DFT results

cubic O3SrTi, Co_{Ti} center / DD-RSH-CAM / distance of the Co atom from the lattice site, charge +3: 0.41 Å